rev-vdW-DF2 gives Cd1 Pb1 Te4 Zr1 (R3m) a formation energy of -0.58 eV/atom.
SevenNet-0 (machine-learned potential) gives Ca1 O2 Zn1 (R-3m) (ordering with R-3m symmetry, 38% of pairs unlike) a formation energy of -2.12 eV/atom.